Simulation summary

At the MS1 level, the (1 0 0) face of IO$_3$Rb (space group Pmn2$_1$) (slab thickness = 12.6 Å) shows an electron affinity (EA) of 2.31 eV. According to GGA-PBEsol, the (11$\bar{2}$0) face of Cu$_2$Ga$_2$YZr (space group P$\bar{6}$m2) (slab thickness = 4.2 Å) has an electronic density of states near the Fermi level (within about 0.2 eV) of 1.230 states/eV per atom. According to GGA-PBEsol, the (0 0 1) face of MoNb$_2$ (space group I4/mmm) (slab thickness = 19.4 Å) has an electronic density of states near the Fermi level (within about 0.2 eV) of 1.018 states/eV per atom. At the GGA-PBEsol level, the (0 0 1) face of Al$_6$Rh$_5$Ru (space group Immm) (slab thickness = 18.9 Å) shows an E$_{vac}$ − E$_F$ of 4.83 eV. According to vdW-DF-cx, a neutral zinc monovacancy (V$_\text{Zn}$) (site 1 of 4) in Mg$_3$RuZn$_8$ (space group P3m1) (36-atom cell, chemical potentials of the pure elements) (remark: doubtful: it includes the strain energy of another functional's geometry) has a ΔE$_f$ of 1.18 eV. At the vdW-DF-cx level, the (001) surface of Ca3Mg4 (space group I4/mmm) (14.7 Å film) (remark: doubtful: it includes the strain energy of another functional's geometry) shows a surface formation energy of 0.82 J/m^2. According to r2SCAN+SOC, mercury substituting for indium (Hg$_\text{In}$) in GaIn$_6$N$_7$ (space group R$\bar{3}$) (substitution level 1/12) (remark: doubtful: it includes the strain energy of another functional's geometry) has a ΔE$_{sub}$ of 3.22 eV. At the MS-PBEl level, Np$_2$OS (space group P4/mmm) (remark: doubtful: it includes the strain energy of another functional's geometry) shows a mixing enthalpy with respect to Fm$\bar{3}$m NpS and Fm$\bar{3}$m NpO of 191.4 meV per atom. At the PET-OMAD-S (machine-learned potential) level, SrMg3SnN4 (space group Cm) shows a G$_{VRH}$ of 45.49 GPa, an E$_{VRH}$ of 118.4 GPa, an isotropic Poisson ratio (VRH) of 0.301, a v$_L$ (polycrystal) of 6.037 km/s, a polycrystalline shear wave velocity of 3.218 km/s and a Debye temperature (elastic) of 443.2 K. According to r²SCAN, the (11$\bar{2}$0) face of MgPd$_4$Sn$_2$Sr (space group R$\bar{3}$m) (slab thickness = 6.8 Å) (remark: doubtful) has an electronic density of states near the Fermi level (within about 0.2 eV) of 0.419 states/eV per atom. According to r²SCAN, the (0 1 0) face of IrSeSn (space group P2$_1$/c) (slab thickness = 9.5 Å) has an E$_{vac}$ − E$_F$ of 4.57 eV. According to HSE, the (0 1 0) face of CoMoNi$_2$Si$_5$ (space group Imm2) (slab thickness = 7.6 Å) has an E$_{vac}$ − E$_F$ of 4.45 eV.